r2SCAN meta-GGA run on TaHfInO₆ (P3̄1c, No. 163) finished: average on-site force constant of In = 198 N/m, average on-site force constant of Hf = 381 N/m, average on-site force constant of Ta = 496 N/m, average on-site force constant of O = 220 N/m